We ran r²SCAN on the (110) surface plane of H2Ta (Fm-3m) (outermost layer H2Ta, subsurface H2Ta) and found that its surface formation energy is 1.7 J/m2.

We ran r2SCAN+rVV10 on the (101) surface plane of H2O14PdS4 (P2_1/c) (outermost layer O (out of SO3), subsurface H, SO (out of SO3), a half layer of O, a half layer of O, O, a half layer of O, 2 O (out of SO3), S, H, Pd, S, SO2 (out of SO3) and 2 O) and found that its surface formation energy is 0.3 J/m2.

We ran r²SCAN on the (101) surface of Sr2FeReO6 (I4/m) (ending in half a plane of Fe over O) and found that its surface formation energy is 1.1 J/m2.

When the (10-10) surface plane of NiS6Ta3 (P6_322) (outermost layer NiTa2S4, subsurface Ta2S4) is calculated with r²SCAN, the surface formation energy is 1.5 J/m2.

We ran r²SCAN on the (001) surface plane of CrB-type CaSi (outermost layer CaSi, subsurface CaSi) and found that its surface formation energy is 0.8 J/m2.

We ran r²SCAN on the (0001) surface plane of shandite Rh3S2Sn2 (outermost layer a half layer of Sn, subsurface S) and found that its surface formation energy is 0.5 J/m2.

When the (110) surface plane of pentlandite-type Co8RuS8 (outermost layer a half layer of Co4S4, subsurface Co4RuS4 and Co4S4) is calculated with r²SCAN, the surface formation energy is 1.2 J/m2.

We ran r2SCAN+rVV10 on the (-111) surface plane of fibrous red P (P-1) (outermost layer 12 P, subsurface P) and found that its surface formation energy is 0.1 J/m2.